DFT results

neutral Cu atom interacting with a neutral Cs atom in vacuum, lowest state found, referenced to the free atoms; scalar-relativistic LDA (remark: not checked against measurements); two-body interaction energy at 2.4 Å separation -1.829 eV
an isolated pair of neutral C and Na atoms, lowest electronic state found, relative to the separate atoms; scalar-relativistic CCSD(T) (remark: not checked against measurements); two-body interaction energy at 0.7 Å separation 66.35 eV; two-body interaction energy at 0.8 Å separation 41.76 eV; two-body interaction energy at 0.9 Å separation 27.50 eV; two-body interaction energy at 1 Å separation 18.94 eV; two-body interaction energy at 1.1 Å separation 13.40 eV; two-body interaction energy at 1.2 Å separation 9.522 eV
neutral Be atom interacting with a neutral Cl atom in vacuum, lowest state found, referenced to the free atoms; scalar-relativistic MP2 (remark: not checked against measurements); two-body interaction energy at 1.3 Å separation 1.181 eV; two-body interaction energy at 1.4 Å separation -1.446 eV; two-body interaction energy at 1.5 Å separation -3.005 eV
neutral La atom interacting with a neutral Ir atom in vacuum, lowest state found, referenced to the free atoms; scalar-relativistic PBE0 (remark: not checked against measurements); two-body interaction energy at 0.4 Å separation 9049.3 eV; two-body interaction energy at 0.45 Å separation 6306.7 eV; two-body interaction energy at 0.5 Å separation 4545.7 eV; two-body interaction energy at 0.6 Å separation 2504.4 eV; two-body interaction energy at 0.7 Å separation 1431.3 eV; two-body interaction energy at 0.8 Å separation 853.6 eV
an isolated pair of neutral Ne and Bi atoms, lowest electronic state found, relative to the separate atoms; scalar-relativistic ωB97M-V (remark: not checked against measurements; lacks spin-orbit coupling, which matters here); two-body interaction energy at 2.6 Å separation 0.441 eV; two-body interaction energy at 2.8 Å separation 0.232 eV; two-body interaction energy at 3 Å separation 0.120 eV; two-body interaction energy at 3.25 Å separation 0.050 eV; two-body interaction energy at 3.5 Å separation 0.019 eV
neutral Na atom interacting with a neutral Mn atom in vacuum, lowest state found, referenced to the free atoms; scalar-relativistic r²SCAN (remark: not checked against measurements); two-body interaction energy at 0.45 Å separation 776.7 eV; two-body interaction energy at 0.5 Å separation 561.9 eV; two-body interaction energy at 0.6 Å separation 318.2 eV; two-body interaction energy at 0.7 Å separation 197.4 eV; two-body interaction energy at 0.8 Å separation 129.1 eV; two-body interaction energy at 0.9 Å separation 84.83 eV
an isolated pair of neutral Na and Xe atoms, lowest electronic state found, relative to the separate atoms; scalar-relativistic CCSD(T) (remark: not checked against measurements); two-body interaction energy at 0.6 Å separation 677.8 eV; two-body interaction energy at 0.7 Å separation 424.6 eV; two-body interaction energy at 0.8 Å separation 264.7 eV; two-body interaction energy at 0.9 Å separation 166.4 eV; two-body interaction energy at 1 Å separation 108.0 eV; two-body interaction energy at 1.1 Å separation 72.87 eV
neutral Zn atom interacting with a neutral Pt atom in vacuum, lowest state found, referenced to the free atoms; scalar-relativistic CCSD(T) (remark: not checked against measurements); two-body interaction energy at 0.9 Å separation 283.7 eV
neutral Co atom interacting with a neutral Re atom in vacuum, lowest state found, referenced to the free atoms; scalar-relativistic LDA (remark: not checked against measurements); two-body interaction energy at 0.7 Å separation 703.5 eV; two-body interaction energy at 0.8 Å separation 389.4 eV; two-body interaction energy at 0.9 Å separation 222.1 eV
an isolated pair of neutral K and La atoms, lowest electronic state found, relative to the separate atoms; scalar-relativistic r²SCAN (remark: not checked against measurements; r2SCAN's free La atom has a configuration that isn't the lowest in CCSD(T)); two-body interaction energy at 1.6 Å separation 21.84 eV; two-body interaction energy at 1.8 Å separation 11.46 eV; two-body interaction energy at 2 Å separation 5.836 eV; two-body interaction energy at 2.2 Å separation 2.813 eV; two-body interaction energy at 2.4 Å separation 1.268 eV; two-body interaction energy at 2.6 Å separation 0.469 eV
neutral Sc atom interacting with a neutral Cr atom in vacuum, lowest state found, referenced to the free atoms; scalar-relativistic MP2 (remark: not checked against measurements); two-body interaction energy at 0.6 Å separation 531.8 eV; two-body interaction energy at 0.7 Å separation 285.6 eV; two-body interaction energy at 0.8 Å separation 162.7 eV; two-body interaction energy at 0.9 Å separation 98.72 eV; two-body interaction energy at 1 Å separation 58.71 eV; two-body interaction energy at 1.8 Å separation -0.051 eV
an isolated pair of neutral Se and Zr atoms, lowest electronic state found, relative to the separate atoms; scalar-relativistic Hartree-Fock (remark: not checked against measurements); two-body interaction energy at 0.7 Å separation 656.9 eV; two-body interaction energy at 0.8 Å separation 405.6 eV; two-body interaction energy at 0.9 Å separation 263.2 eV; two-body interaction energy at 1 Å separation 174.6 eV; two-body interaction energy at 1.1 Å separation 116.4 eV; two-body interaction energy at 1.2 Å separation 77.65 eV